{"compound": "the gas-phase dissociative ionization e⁻ + CoOI → CoO⁺ + I + 2 e⁻", "method": "CCSD(T)//ωB97X-D3(BJ)", "remark": "not checked against measurements", "0 K thermochemical threshold energy [eV]": 11.44}
{"compound": "gas-phase ion-pair formation e⁻ + Hguan → CH3CHNHC(N(CH3)2)NCH(CH3)2⁺ + CH3⁻ + e⁻", "system": "parent molecule: N,N'-diisopropyl-N'',N''-dimethylguanidine", "method": "B2GP-PLYP-D3(BJ)//ωB97X-D3(BJ)", "remark": "not checked against measurements", "0 K thermochemical threshold energy [eV]": 8.89}
{"compound": "gas-phase ion-pair dissociation e⁻ + WO2Br → WO2⁺ + Br⁻ + e⁻", "method": "r²SCAN-D4//ωB97X-D3(BJ)", "remark": "not checked against measurements", "0 K thermochemical threshold energy [eV]": 9.72}
{"compound": "gas-phase reaction e + ReCl5 → ReCl4 + Cl⁺ + 2e", "method": "B2GP-PLYP-D3(BJ)//ωB97X-D3(BJ)", "remark": "not checked against measurements", "0 K thermochemical threshold energy [eV]": 15.68}
{"compound": "gas-phase ion-pair formation e⁻ + Cu(CNMe) → Cu⁺ + CNMe⁻ (as loosely held pieces) + e⁻", "system": "CNMe: methyl isocyanide", "method": "CCSD(T)//ωB97X-D3(BJ)", "remark": "not checked against measurements", "0 K thermochemical threshold energy [eV]": 8.74}
{"compound": "gas-phase dissociative ionization e⁻ + GeCl3(NHtBu) → GeCl3⁺ + NHtBu + 2 e⁻", "method": "PBE0-D3(BJ)//ωB97X-D3(BJ)", "remark": "not checked against measurements", "0 K thermochemical threshold energy [eV]": 11.76}
{"compound": "gas-phase ion-pair formation e⁻ + Sn(allyl) → Sn⁺ + allyl⁻ + e⁻", "method": "r²SCAN-D4//ωB97X-D3(BJ)", "remark": "not checked against measurements", "0 K thermochemical threshold energy [eV]": 8.92}
{"compound": "the gas-phase dissociative ionization e⁻ + HfPhCl3 → HfCl3⁺ + Ph + 2 e⁻", "method": "ωB97M-V//ωB97X-D3(BJ)", "remark": "not checked against measurements", "0 K thermochemical threshold energy [eV]": 11.64}